WC predicts that monoclinic Lu₂Cu₂O₅ (C2/m) (remark: doubtful: it includes the strain energy of another functional's geometry) has a formation enthalpy of -2.3 eV per atom. LDA predicts that Ti6Pb2O (P-3m1) (remark: doubtful: it includes the strain energy of another functional's geometry) has a formation enthalpy of -0.8 eV per atom. PBEsol gives hexagonal Co₁₂Cu₃Pd (P-6m2) a formation enthalpy of 0.1 eV per atom. HSE06 predicts that FeCo3 (P-3m1) (remark: doubtful: it includes the strain energy of another functional's geometry) has a formation enthalpy of 0.1 eV per atom. HSE06 predicts that monoclinic BaEu₂Cu₆Al₃ (C2/m) has a formation enthalpy of -0.2 eV per atom. r2SCAN predicts that orthorhombic Ba₃SrSe₃Te (Pmmm) has a formation enthalpy of -2.3 eV per atom. r2SCAN+SOC gives hexagonal CuZnAs (P6₃mc) (remark: doubtful: it includes the strain energy of another functional's geometry) a formation enthalpy of -0.1 eV per atom. PBEsol gives monoclinic Cs₄Pb₄I₃Cl₉ (Pm) a formation enthalpy of -1.5 eV per atom. PBEsol predicts that tetragonal Co₂NiAl₃ (P4/mmm) has a formation enthalpy of -0.6 eV per atom. HSE06 gives HfZrPd12In2 (I4/mmm) a formation enthalpy of -0.9 eV per atom. BEEF-vdW predicts that orthorhombic Co₂Cu₄AgAl (Pmm2) (remark: doubtful: it includes the strain energy of another functional's geometry) has a formation enthalpy of 0.1 eV per atom. r2SCAN+D3(BJ) gives orthorhombic ZnSnAsSb (I2₁2₁2₁) (remark: doubtful: it includes the strain energy of another functional's geometry) a formation enthalpy of -0.1 eV per atom. r2SCAN gives monoclinic Rb₂BaCd₂SeS₃ (Cm) a formation enthalpy of -1.4 eV per atom. r2SCAN predicts that Ta4CrMn (Amm2) (remark: doubtful: a missing or small moment may come from starting with too little spin, or none) has a formation enthalpy of 0.1 eV per atom. r2SCAN+D3(BJ) gives Hf2ZrTiSe8 (P2/m) a formation enthalpy of -1.5 eV per atom. PBEsol+D3 predicts that orthorhombic AuAg₂ (Immm) (remark: doubtful: it includes the strain energy of another functional's geometry) has a formation enthalpy of 0.0 eV per atom. PET-MAD-S 1.6 (machine-learned potential) predicts that monoclinic Ba₂Mg₂Au₂SiGe₃ (C2) has a formation enthalpy of -0.6 eV per atom. r2SCAN+rVV10 predicts that CdSn7O8 (Pmm2) has a formation enthalpy of -1.4 eV per atom. r2SCAN+rVV10 gives monoclinic lead zirconate (P2₁/c) a formation enthalpy of -2.7 eV per atom. HSE06 predicts that rhombohedral Sn₂AsTe (R3m) (remark: doubtful: it includes the strain energy of another functional's geometry) has a formation enthalpy of -0.1 eV per atom. PBEsol predicts that tetragonal Cd₂GeSe₄ (I-42m) has a formation enthalpy of -0.4 eV per atom. AM05 predicts that tetragonal Ta₂MoGa₂ (P4/mbm) (remark: doubtful: it includes the strain energy of another functional's geometry) has a formation enthalpy of -0.2 eV per atom. PBEsol gives ZrAu2Al (P63/mmc) a formation enthalpy of -0.6 eV per atom. PBEsol predicts that hexagonal Mn₄AlSnC₂ (P-6m2) (remark: not the ground state) has a formation enthalpy of -0.1 eV per atom.